the gas-phase reaction SiH2(CO) → SiH2 + CO was studied in a collision-limit estimate on ωB97M-V//PBE0-D3(BJ) (remark: not checked against measurements), where its upper limit of log10 k∞ (k∞ in s⁻¹) at 200 °C equals 6.2, its upper limit of log10 k∞ (k∞ in s⁻¹) at 300 °C equals 8.1 and its upper limit of log10 k∞ (k∞ in s⁻¹) at 400 °C equals 9.3.